Within hybrid DFT (HSE06), Ca₆C₃N₂ (Ibca) is found to have a net moment of 0.00 μB/atom.

Mg5Ag2P4 (I-42m) was studied in DFT (r2SCAN), where its shear modulus equals 36 GPa and its Young's modulus equals 92 GPa.

Within r2SCAN+rVV10, the (320) face of ordered Cd₀.₅Zn₀.₅S (Pna2₁) is found to have a surface energy of 0.58 J/m2.

PtBaH₃ (C2/c) was studied in r2SCAN+rVV10, where its change of the mean refractive index with pressure equals 35.42 10⁻³ per GPa, its largest stress-optic coefficient equals 85.5 per TPa, its largest acousto-optic figure of merit for longitudinal sound equals 126.98 10⁻¹⁵ s³/kg and its largest Brillouin figure n⁷p²/ρv equals 1955.2 10⁻⁹ m² s/kg.

Te₂Se (C2) was studied in r2SCAN+D3, where its bulk modulus equals 22 GPa.

Pd₂Be₅HgTe₈ (P-4m2) (temperature: 300, mass of: Hg, mass: 9.0) was studied in Boltzmann equation in PET-MAD, on a structure that the potential relaxed and DFT didn't, with Hg's mass set to 9, where its mean lattice thermal conductivity at 300 K by the Boltzmann equation in a learned potential, with one element's mass changed equals 6.79 W/(m K), its lattice thermal conductivity in its best direction at 300 K by the Boltzmann equation in a learned potential, with one element's mass changed equals 9.39 W/(m K), its lattice thermal conductivity in its worst direction at 300 K by the Boltzmann equation in a learned potential, with one element's mass changed equals 1.59 W/(m K), its ratio of the best direction's lattice thermal conductivity to the worst's at 300 K by the Boltzmann equation in a learned potential, with one element's mass changed equals 5.89, its mean lattice thermal conductivity with one isotope of each element at 300 K by the Boltzmann equation in a learned potential, with one element's mass changed equals 7.52 W/(m K) and its mean width of the phonons, as a share of their frequency, at 300 K by the Boltzmann equation in a learned potential, with one element's mass changed equals 1.33 %.

Within strained cells' stresses (r2SCAN+rVV10), In₄Te₂S (Pnnm) (temperature: 600, bands: hse06, carriers: holes, doping: 19) is found to have a longitudinal modulus, as AMSET was given it of 48 GPa.

Within DFT (r2SCAN), NbHfCd₂O₆ (R-3) is found to have a shear modulus of 28 GPa and a Young's modulus of 77 GPa.

Within DFT (r2SCAN), CoTe (P63/mmc) is found to have a mean linear thermal expansion at 300 K in the full quasi-harmonic approximation by r2SCAN of 19.3 10⁻⁶/K, a share of the positive part of the expansion at 300 K that modes with a negative Grüneisen parameter cancel, by r2SCAN of 0.00 % and a mismatch between 21 × 10⁻⁶/K and the mean linear thermal expansion at 300 K by r2SCAN of 3.6 10⁻⁶/K.

Within DFT (r2SCAN), the (017) face of V₃TaB₆ (Amm2) is found to have a surface energy of 2.80 J/m2.

ZnSiAsP (I2₁2₁2₁) was studied in DFT (r2SCAN), where its shear modulus equals 54 GPa and its Young's modulus equals 133 GPa.

Fe₁₂O₁₃ (P-1) was studied in r2SCAN+U, where its energy of formation equals -1.46 eV/atom.